Calculated properties

NbW₂Mo₃ (Cmmm)
functional: DFT (r2SCAN)
width of hyperbolic range: 0.00 eV
mean interband ε2 from 800 to 2500 nm: 29

Li₃SrTcN₃ (R-3)
functional: DFT (r2SCAN)
volume: 12.1 Å³/atom

Ti₂RhPdAl₂ (P-6m2)
functional: DFT (r2SCAN)
resistivity times mean free path along worst axis: 18.0 ×10⁻¹⁶ Ω m²

TlAgNpCl₆ (P-31c)
functional: r²SCAN+U
calculated least direct gap: 1.57 eV
calculated band gap with spin-orbit coupling: 1.50 eV

Zr₂VMnGe₂ (P-4m2)
functional: DFT (r2SCAN)
bulk modulus: 125 GPa

Ca7Al3N2 (Cmmm)
functional: DFT (r2SCAN)
electrons per atom (filled shells, Al 3p): 3.1
band centre from the Fermi level (filled shells, Al 3p): -1.07 eV
electrons per atom (filled shells, N 2p): 4.9
band centre from the Fermi level (filled shells, N 2p): -1.90 eV

LaCuGa2Al4 (P4/mmm)
functional: DFT (r2SCAN)
shear modulus: 56.8 GPa
Young's modulus: 140 GPa
Poisson ratio: 0.23
density: 5.05 g/cm³
hydrostatic bulk modulus: 87.2 GPa
universal anisotropy index: 0.26

Hf₃Ni₂CuAl₃ (P-62m)
functional: DFT (r2SCAN)
bulk modulus: 151 GPa

Cr₂AsTe₆ (P-31m)
functional: r²SCAN+rVV10
electrons per atom (filled shells, Te 5s): 1.9
band centre from the Fermi level (filled shells, Te 5s): -11.15 eV
electrons per atom (filled shells, Te 5p): 4.2
band centre from the Fermi level (filled shells, Te 5p): -2.83 eV

Nb₆PtSn (Pm-3)
functional: DFT (r2SCAN)
electrons per atom (filled shells, Nb 4d): 4.3
band centre from the Fermi level (filled shells, Nb 4d): -2.14 eV
electrons per atom (filled shells, Pt 5d): 8.7
band centre from the Fermi level (filled shells, Pt 5d): -4.25 eV
electrons per atom (filled shells, Sn 5s): 1.2
band centre from the Fermi level (filled shells, Sn 5s): -8.73 eV

ZrCoIrAl (F-43m)
functional: DFT (r2SCAN)
states at the Fermi level: 0.29 per eV per atom

SrRhGe₂ (Cmcm)
functional: DFT (r2SCAN)
nearest neighbours (Rh–Ge): 2.44 Å
nearest neighbours (Sr–Ge): 3.27 Å